First-principles data

When CdHg2Te4Zn [P-42m] is calculated with vdW-DF3-opt2, the ΔH_f is -0.2 eV/atom.